- aluminium nitride, substitutional Zn on the Al site complexed with a N vacancy, charge +1, spin 1/2, about Cs symmetry, nucleus: Al with 4 N at 1.84 to 1.90 Å, 3.14 Å from the atom with the most spin: DFT-HSE06 (remark: the isotropic part lacks core polarization) ²⁷Al isotropic hyperfine coupling constant 7.94 MHz, ²⁷Al anisotropic hyperfine constant b (A∥ = a + 2b) 0.37 MHz
- corundum (aluminum(III) oxide), substitutional C on the O site complexed with substitutional C on the O site, charge -1, spin 1/2, about C1 symmetry, nucleus: Al with 3 O at 1.79 to 1.84 Å and 2 C at 1.93 to 1.95 Å, 1.95 Å from the atom with the most spin: PBEsol on HSE06 geometries (remark: the isotropic part lacks core polarization) ²⁷Al isotropic hyperfine coupling constant 22.5 MHz, ²⁷Al anisotropic hyperfine constant b (A∥ = a + 2b) 14.5 MHz